Q: What does HSE06 on r2SCAN geometries give for a Ga atom (bonded to 4 O; 3.73 Å from the defect) at interstitial H (charge -1; as a hydroxyl; nearest metals Ga at 2.4 Å, In at 2.5 Å, Zn at 2.5 Å, In at 2.8 Å and In at 2.8 Å) in InGaZnO4 quenched into the amorphous state at 270 K ps⁻¹ (remark: such values missed their lab check; a learned potential made the glass; metals trap two of the electrons, and in HSE06 such forms are almost never as stable as charge +1; includes a lasting rearrangement of the glass)?
A: The quadrupole coupling C_Q of ⁷¹Ga is -17.9 MHz.

Task: estimate the r2SCAN+rVV10 result for the etch step (*Cl)2(*N)GaCl → the surface without it + GaCl3(g) (GaCl3 leaving; once the site has reacted with 3 Cl2) on bare GaN(10-10) (0.99 nm² cell) (remark: it's only for a move to another site; the saddle may be that of another motion).
Answer: zero-point correction to the activation barrier -0.01 eV

Q: What does RPBE//rev-vdW-DF2 give for the reaction MoO2Cl2* → MoO2Cl* + Cl* on Mo(110) precovered with 14.3 Zn per nm² (1.12 nm² cell)?
A: The activation barrier from the adsorbed reactant is 0.15 eV, the energy of the transition state relative to the gas-phase reactant is 0.18 eV and the energy of the transition state less that on the clean surface, both relative to the gas is 2.58 eV.

Q: What does ωB97M-V//ωB97X-D3(BJ) give for formation of the ion–neutral complex InCl(NC4H8)⁺ from InCl2(NC4H8) by electron impact in the gas phase (other products: Cl + 2e⁻) (ligand: pyrrolidino) (remark: not checked against measurements)?
A: The thermochemical threshold energy at 0 K is 8.56 eV.

Task: estimate the r2SCAN-D4/SMD//B3LYP-D4 result for the aqueous cleavage of the Si-Si bond of SiF-Si under the dimer of a nine-atom cage cut from Si(100) and capped with H (a cluster model of silicon) by water (3 further explicit waters, in pure water, direct path with no adduct) (remark: this method missed its lab check; a structure keeps a stray imaginary mode; the vibrations don't confirm a saddle).
Answer: Gibbs energy of the first transition state relative to the separated reactants (Si-O forms, Si-Si breaks and 2 H transfers, 25 °C) 90.5 kJ/mol

Task: estimate the transition-state theory on r2SCAN+rVV10 result for the reaction O-[C5H15N2Si]* + MoO2Cl2 → O-MoO2Cl* + [C5H15N2Si]Cl at a full inhibitor layer of tris(dimethylamino)(methyl)silane (bound by SiMe(NMe2)3 + H* → SiC5H15N2* + C2H7N; 1.8 per nm²), less one molecule per cell, on amorphous Al2O3 with 7.2 OH/nm² (1.11 nm² cell, gas at 10 Pa) (remark: not checked against measurements; an unconfirmed saddle; one patch of a glass that a learned potential made; the slab has a lower form; with estimated vibrations).
Answer: log10 of the net rate per site in s⁻¹, ignoring competing reactions (250 °C) 1.9, log10 of the net rate per site in s⁻¹, ignoring competing reactions (400 °C) 1.9 and log10 of the net rate per site in s⁻¹, ignoring competing reactions (550 °C) 1.5

Q: What does ωB97X-D3(BJ) give for gaseous ZrF(NMe2)2 (name: bis(dimethylamido)fluorozirconium)?
A: The Zr-F distance is 1.940 Å, the Zr-N distance (center to ligand) is 2.026 Å, the F-Zr-N angle is 119 degrees and the N-Zr-N angle is 122 degrees.

Q: What does LDA give for Er-doped monoclinic Hf0.5Zr0.5O2 (P21/c) with Er on 6.25% of cation sites and charge-compensating vacancies on 1.56% of O sites (clamped to the polar phase's (001) plane at -2% biaxial strain, in its own lowest orientation, one quasi-random Hf15Zr15Er2O63 cell) (remark: not checked against measurements)?
A: The mean static permittivity (at fixed strain) is 17.2, the static permittivity normal to the film (at fixed strain, with its long axis along the film's normal and its twofold axis in the film's plane) is 15.0, the mean optical permittivity is 5.09, the lowest principal static permittivity (at fixed strain) is 14.8, the middle principal static permittivity (at fixed strain) is 18.0 and the highest principal static permittivity (at fixed strain) is 18.9.